Q: What does r2SCAN meta-GGA give for HfO2: polar orthorhombic HfO2 with 2 Si and 2 H added, and 2 Hf removed, structure e6bce6?
A: The energy relative to the starting structure is -3.43 eV.

Task: estimate the PBEsol result for Si: the Si(001) surface with 2 C and 1 O added, structure dbc1fb.
Answer: energy relative to the starting structure -1.24 eV

Q: What does PBEsol give for Al2O3: the α-Al2O3(0001) surface with 2 Cl and 2 H added, and 1 O removed, structure 5be024?
A: The energy relative to the starting structure is -0.95 eV.

Q: What does PBEsol give for SiO2: α-quartz with 1 N and 3 O added, in charge state −1, structure bf0919?
A: The energy relative to the starting structure is -1.85 eV.

Task: estimate the PBEsol result for WSe2: monolayer WSe2 with 2 O added and 1 Se removed, structure 75abbe.
Answer: energy relative to the starting structure -0.08 eV

Task: estimate the PBEsol result for InSe: monolayer InSe with 1 F and 2 O added, structure 6182a0.
Answer: energy relative to the starting structure -4.16 eV

Q: What does r2SCAN meta-GGA give for GaN: GaN with 2 N added, in charge state +1, structure 8ef8e0?
A: The energy relative to the starting structure is -0.84 eV.

Task: estimate the PBEsol result for Ru: the Ru(0001) surface with 4 N added, structure 81b665.
Answer: energy relative to the starting structure -0.41 eV

Q: What does PBEsol give for Cu: the Cu(111) surface with 2 Si and 2 H added, structure 7c9593?
A: The energy relative to the starting structure is -0.26 eV.

Task: estimate the PBEsol result for Ge: germanium with 4 O and 1 Sn added, and 1 Ge removed, structure b9ce88.
Answer: energy relative to the starting structure -1.17 eV

Q: What does r2SCAN meta-GGA give for TiN: the TiN(001) surface with 1 O, 1 Si, 2 Ti and 2 H added, and 1 N removed, structure 86999d?
A: The energy relative to the starting structure is -0.23 eV.

Task: estimate the PBEsol result for SiC: 4H-SiC with 1 B, 2 C and 1 O added, and 1 Si removed, in charge state −1, structure 59d8f7.
Answer: energy relative to the starting structure 0.85 eV

Task: estimate the PBEsol result for AlN: AlN with 3 H added, in charge state +1, structure b7c409.
Answer: energy relative to the starting structure 0.84 eV